Calculated properties

| crystal | symmetry | system | theory | remark | E − E_ref per 37-atom cell (ref. = spin state with local moments up to 0.14 μB and a summed moment of 0.02 μB) [eV] |
|---|---|---|---|---|---|
| Nb | Im-3m | free-standing 1.73 nm diameter [111] nanowire, 37 atoms per repeat, in a competing spin state with moments of up to 0.24 μB that sum to 0.18 μB | r2SCAN | magnetic here, unlike the bulk, perhaps spuriously; functionals differ widely on its moments; its moments gain little, and may vanish with more k-points | -0.001 |